Compound, Space group, System, Method, Remark, Result
N vacancy near the interface of SiO2 on the polar faces of GaN, -, "1.3 Å into the GaN from interface 1, the Ga face, (0001), of GaN against SiO2", r2SCAN, one site in one model; a metastable level in HSE06; the defect moves or rebonds away from this site; includes a wider rearrangement of the stack; an unsure charge correction; the same calculation in HSE06 missed its lab check, transition level above valence band of GaN (+3/+2) 2.10 eV
wurtzite AlN, P63mc, "Ta on Al's site, charge 0, spin 1, about C3v symmetry, nucleus: N with 3 Al at 1.87 to 1.88 Å and 1 Ta at 2.21 Å, 2.21 Å from the atom with the most spin", HSE06, -, principal ¹⁴N hyperfine value (smallest in size) -2.09 MHz; principal ¹⁴N hyperfine value (middle in size) -2.09 MHz; principal ¹⁴N hyperfine value (largest in size) -4.69 MHz; core-polarization part of the isotropic ¹⁴N hyperfine coupling -0.41 MHz
aqueous [Zr(C2H4NO2)(C2H5NO2)(OH)(H2O)3]²⁺, -, "pentagonal bipyramidal, singlet, ligand bound by 1 amine N and 2 carboxyl O, protonated at amine N; ligand, in any protonation state: glycinate", ωB97M-V/SMD//B3LYP-D4 with no outer waters, -, HOMO energy -10.568 eV; LUMO energy (may be a diffuse state) 0.445 eV; continuum solvation energy -989.7 kJ/mol; dipole moment (about the center of mass) 29.15 D
F/Si(100) at a coverage of 13.5 atoms/nm² (starting from the clean p(2×2) buckled-dimer surface), -, "one impact of a neutral 15 eV Ar atom, incident along the normal, aimed at a point 0.1 Å from the middle of the widest gap between the top atoms, on a line that passes 1.44 Å from F 0.5 Å below the top and 0.89 Å from Si 3.5 Å below the top, slab at 0 K", r2SCAN molecular dynamics, "one trajectory, not a mean", "kinetic energy of the atoms that stay (at the run's end, after 356 fs) 5.42 eV; gain in potential energy (at the run's end, after 356 fs) 4.56 eV; energy carried off by the damping that stands for the surrounding solid (at the run's end, after 356 fs) 3.07 eV"